Computed values

| compound | space group | method | result |
|---|---|---|---|
| ordered Cs0.5Rb0.5CaSb | P4mm | HSE06 | electron effective mass m* 0.23 m0 |
| ordered AlSnSe1.5S0.5 | Fmm2 | PBEsol | DOS near EF (about ±0.4 eV) 0.271 states/eV per atom |